Calculated properties

r²SCAN run on orthorhombic Ag2CuAl2 (Imm2), neutral Al_Cu, 35-atom cell, μi = μi(pure element) (remark: doubtful) finished: defect formation energy = 0.0 eV